Simulation summary

Crystal	System	Functional	Remark	Initial-state oxygen 1s core-electron binding energy minus its mean value in the film without defects [eV]	O 1s binding energy shift in the initial-state approximation, relative to the same atom without the defect [eV]
a-InGaO (In:Ga = 1:5)	O atom (bonded to 3 Ga; 3.87 Å from the defect) at interstitial H (charge -1; as a hydroxyl; nearest metals Ga at 2.3 Å, Ga at 2.7 Å, Ga at 2.7 Å, Ga at 2.7 Å and In at 2.8 Å)	DFT-r2SCAN	not checked against measurements; a learned potential made the glass; metals trap two of the electrons, and in HSE06 such forms are almost never as stable as charge +1; includes a lasting rearrangement of the glass; without the cell's charged background, about 0.2 eV higher per unit of positive charge; with the core hole its sign may differ	-0.28	-0.11